DFT results

Calculations on NbRhGe in F-43m, cubic with DFT-r2SCAN yield a high-frequency dielectric constant ε_∞ of 20.4, a vibrational part of the static dielectric constant of 8.78, a refraction index of 4.52, a refractive index anisotropy (Δn) of 0.000, an optical reflectivity at photon energies below E_g of 0.407 and an electronic polarizability volume of 10.8 Å³ per formula unit. Calculations on hole carriers in LiAlMo2O8 in P-1, triclinic with HSE06+SOC (remark: The holes are so heavy that they may hop rather than move in bands, which the calculation assumes) yield a largest ratio of power factor to scattering time at 300 K of 9.1 ×10¹⁰ W/(m K² s), a largest ratio of power factor to scattering time at 600 K of 11 ×10¹⁰ W/(m K² s) and a largest ratio of power factor to scattering time at 900 K of 12 ×10¹⁰ W/(m K² s). With r²SCAN+U+rVV10, we obtain for KFeH4P4O14 in P-1 a computed min. direct gap of 3.25 eV. Calculations on the Si 2p core level of C40 VSi2 in P6422 (reference: silicon, in space group 227) with DFT-r2SCAN yield a Fermi-level-referenced binding energy (BE) of 99.10 eV, a core-level shift (CLS) of 0.31 eV, an initial-state core-level shift of 0.59 eV and a final-state contribution to the core-level shift of -0.28 eV. With r²SCAN+U, we obtain for TmFeO3 in Pnma, orthorhombic a vibrational free energy at 50 K of 62 meV per atom, a vibrational free energy at 100 K of 60 meV per atom, a vibrational free energy at 200 K of 51 meV per atom, a vibrational free energy at 298 K of 34 meV per atom, a vibrational free energy at 600 K of -56 meV per atom and a vibrational free energy at 1000 K of -230 meV per atom. With PBEsol+SOC, we obtain for CaLaPtZn in Amm2, orthorhombic a ρ(300 K) of 48.0 μΩ·cm. With r²SCAN+SOC, we obtain for electron transport in BaCa2P2 in P-3m1, trigonal a largest ratio of power factor to scattering time at 300 K of 11 ×10¹⁰ W/(m K² s), a largest ratio of power factor to scattering time at 600 K of 29 ×10¹⁰ W/(m K² s) and a largest ratio of power factor to scattering time at 900 K of 48 ×10¹⁰ W/(m K² s). With r²SCAN+U, we obtain for the titanium 2p3/2 core state in epsilon-TiO a Fermi-level-referenced binding energy (BE) of 456.75 eV. With PBEsol+SOC, we obtain for WRu3 in P63/mmc a superconducting gap Δ of 0.91 meV, a superconducting gap spread of 44 %, a London magnetic penetration depth of 47 nm, a coherence length of 51 nm, a γ (with electron-phonon mass enhancement) of 18 mJ/(K² mol of formula units) and an electronic density of states N(E_F) for both spin directions of 1.10 per eV per atom. Calculations on TiFeRhGa in F-43m, cubic (absolute temperature 300 K) with DFT-r2SCAN yield a 50% quantile of the κ_L-weighted phonon frequency distribution of 114 1/cm and a 90% quantile of the κ_L-weighted phonon frequency distribution of 219 1/cm. Calculations on Mo2SeS3 in P-6m2, hexagonal with r²SCAN+SOC (remark: The undoped crystal's own electrons and holes change the coefficient by 10 μV/K or more up to 10¹⁹ per cm³ at 900 K, and the second set's often at heavier doping and lower temperature too. Those values hang on the gap, and on giving electrons and holes the same relaxation time. r2SCAN usually makes a gap too narrow) yield a 600 K conductivity-to-relaxation-time ratio (undoped) of 0.0025 ×10¹⁸ per Ω m s and a 900 K conductivity-to-relaxation-time ratio (undoped) of 0.067 ×10¹⁸ per Ω m s. With DFT-r2SCAN, we obtain for LaRhSi in P2_13, cubic an upper limit of the phonon spectrum of 385 1/cm, an average phonon frequency of 173 1/cm, a Θ_D from the first moment of the phonon DOS of 332 K, a width of the widest forbidden frequency range between phonon bands of 146 1/cm, a zero-point energy of 32.2 meV per atom and a c_V(298 K) of 0.256 kJ/(kg K). With DFT-r2SCAN, we obtain for Cu2BeGeS4 in I-42m, tetragonal a largest component of the Pockels tensor of 1.59 pm/V, a largest product of the cubed refractive index and the Pockels coefficient of 35.4 pm/V and a largest electro-optic n³r normalised to the permittivity along the field of 3.52 pm/V. Calculations on SrHfWO6 in P-31c, trigonal with DFT-r2SCAN yield a Sr root mean square displacement (1D RMSD) at 298 K of 0.097 angstrom, a Hf root mean square displacement (1D RMSD) at 298 K of 0.086 angstrom, a W root mean square displacement (1D RMSD) at 298 K of 0.078 angstrom and an O root mean square displacement (1D RMSD) at 298 K of 0.097 angstrom. Calculations on Sr5(AsO4)3F in P63/m with DFT-r2SCAN yield a high-frequency dielectric constant ε_∞ of 2.86, a vibrational part of the static dielectric constant of 6.70, a refraction index of 1.69, a refractive index anisotropy (Δn) of 0.004, an optical reflectivity at photon energies below E_g of 0.066 and an electronic polarizability volume of 29.3 Å³ per formula unit. Calculations on Ba4CoTi2O10 in Cmce, orthorhombic with DFT-HSE06 yield a high-frequency dielectric constant ε_∞ of 4.41, a refraction index of 2.10, a refractive index anisotropy (Δn) of 0.083, an optical reflectivity at photon energies below E_g of 0.126 and an electronic polarizability volume of 31.5 Å³ per formula unit.